Computed values

When Cl occupying the oxygen site in a-InGaZnO$_4$ cooled from the melt at 270 K/ps is calculated with hybrid DFT (HSE06) (remark: a learned potential made the glass; not checked against measurements; the sites that gave a value needn't be typical), the standard deviation over sites of the reaction energy for filling the O vacancy from ½Cl$_2$ (charge 0 when empty, +1 when filled, Fermi level at the CBM) is 0.53 eV and the standard deviation over sites of the reaction energy for filling the O vacancy from ½Cl$_2$ (charge +2 when empty, +1 when filled, Fermi level at the CBM) is 1.00 eV.